* tantalum nickel carbide (Ta₄Ni₂C) (#227): r²SCAN ρ_calc 14.47 g/cm³, energy above the convex hull of competing phases -4 meV per atom, crystal binding energy relative to isolated atoms 7.43 eV/atom, electronic DOS g(E_F) 0.88 per eV per atom
* strontium vanadium oxide (Sr₁₆V₁₂O₃₉) (#1): r2SCAN+U ρ_calc 5.25 g/cm³, energy above the convex hull of competing phases -1 meV per atom, electronic DOS g(E_F) 0.03 per eV per atom
* Ca4IrO6 (R-3c): r²SCAN ρ_calc 5.32 g/cm³, energy above the convex hull of competing phases 30 meV per atom, crystal binding energy relative to isolated atoms 5.55 eV/atom, electronic DOS g(E_F) 0.07 per eV per atom
* O₇Rb₆Si₂ (#14): r²SCAN ρ_calc 3.95 g/cm³, energy above the convex hull of competing phases -30 meV per atom, crystal binding energy relative to isolated atoms 4.55 eV/atom
* intermetallic CoSn₂ (#140): r²SCAN ρ_calc 9.04 g/cm³, energy above the convex hull of competing phases 112 meV per atom, crystal binding energy relative to isolated atoms 3.64 eV/atom, electronic DOS g(E_F) 0.29 per eV per atom
* thallium scandium sulfide (TlScS₂) (#194): r²SCAN ρ_calc 5.61 g/cm³, energy above the convex hull of competing phases -20 meV per atom, crystal binding energy relative to isolated atoms 4.60 eV/atom
* AlP₃Si (#62): r²SCAN ρ_calc 2.76 g/cm³, energy above the convex hull of competing phases 12 meV per atom, crystal binding energy relative to isolated atoms 4.06 eV/atom
* intermetallic La₃Mn₄Sn₄ (#71): r²SCAN ρ_calc 6.76 g/cm³, energy above the convex hull of competing phases -12 meV per atom, crystal binding energy relative to isolated atoms 3.99 eV/atom, electronic DOS g(E_F) 0.49 per eV per atom
* intermetallic VMnGa₅ (#65): r²SCAN ρ_calc 7.19 g/cm³, energy above the convex hull of competing phases 27 meV per atom, crystal binding energy relative to isolated atoms 3.37 eV/atom, electronic DOS g(E_F) 0.25 per eV per atom
* intermetallic HfV₂Ga₄ (#139): r²SCAN ρ_calc 8.65 g/cm³, energy above the convex hull of competing phases -44 meV per atom, crystal binding energy relative to isolated atoms 4.31 eV/atom, electronic DOS g(E_F) 0.17 per eV per atom
* F₆PbSi (#148): r²SCAN ρ_calc 5.33 g/cm³, energy above the convex hull of competing phases 22 meV per atom, crystal binding energy relative to isolated atoms 4.73 eV/atom
* Br₂Te (#1): rev-vdW-DF2 ρ_calc 4.80 g/cm³, energy above the convex hull of competing phases 26 meV per atom [lab value: Br2Te (phase not stated): density 5.24 g/cm³]
* cesium lithium cadmium oxide (CsLiCd₃O₄) (#8): r²SCAN ρ_calc 6.25 g/cm³, energy above the convex hull of competing phases 15 meV per atom, crystal binding energy relative to isolated atoms 3.23 eV/atom
* zirconium copper oxide (Zr₃Cu₃O) (#227): r²SCAN ρ_calc 7.71 g/cm³, energy above the convex hull of competing phases 52 meV per atom, crystal binding energy relative to isolated atoms 5.43 eV/atom, electronic DOS g(E_F) 0.74 per eV per atom
* calcium gold antimonide (CaAuSb) (#186): r²SCAN ρ_calc 7.90 g/cm³, energy above the convex hull of competing phases -105 meV per atom, crystal binding energy relative to isolated atoms 3.61 eV/atom, electronic DOS g(E_F) 0.02 per eV per atom
* α-MnNaO₂ (#12): r2SCAN+U+rVV10 ρ_calc 4.29 g/cm³, energy above the convex hull of competing phases -59 meV per atom [lab value: MnNaO2 (β, Pmmn): density 4.2 g/cm³]
* silver copper fluoride (AgCuF₃) (#14): r2SCAN+U+rVV10 ρ_calc 6.22 g/cm³, energy above the convex hull of competing phases -2 meV per atom
* intermetallic Ni₆GaSn (#123): r²SCAN ρ_calc 9.49 g/cm³, energy above the convex hull of competing phases 9 meV per atom, crystal binding energy relative to isolated atoms 4.45 eV/atom, electronic DOS g(E_F) 0.42 per eV per atom
* Fe3Ru (P-6m2): r²SCAN ρ_calc 8.82 g/cm³, energy above the convex hull of competing phases 190 meV per atom, crystal binding energy relative to isolated atoms 4.88 eV/atom, electronic DOS g(E_F) 0.94 per eV per atom
* titanium tantalum silicide (TiTaSi) (#139): r²SCAN ρ_calc 9.13 g/cm³, energy above the convex hull of competing phases 76 meV per atom, crystal binding energy relative to isolated atoms 6.37 eV/atom, electronic DOS g(E_F) 0.40 per eV per atom
* scandium vanadium oxide (ScV₂O₆) (#2): r2SCAN+U ρ_calc 4.00 g/cm³, energy above the convex hull of competing phases 59 meV per atom
* cerium osmium silicide (Ce₃OsSi) (#69): r²SCAN ρ_calc 9.27 g/cm³, energy above the convex hull of competing phases 50 meV per atom, crystal binding energy relative to isolated atoms 5.36 eV/atom, electronic DOS g(E_F) 1.52 per eV per atom
* nickel aluminum germanide (Ni₄AlGe₃) (#146): r²SCAN ρ_calc 8.02 g/cm³, energy above the convex hull of competing phases 118 meV per atom, crystal binding energy relative to isolated atoms 4.48 eV/atom, electronic DOS g(E_F) 0.41 per eV per atom
* zirconium chloride (ZrCl₄) (#13): optB86b-vdW ρ_calc 2.84 g/cm³, energy above the convex hull of competing phases -398 meV per atom [lab value: density 2.803 g/cm³ (monoclinic, 288 K)]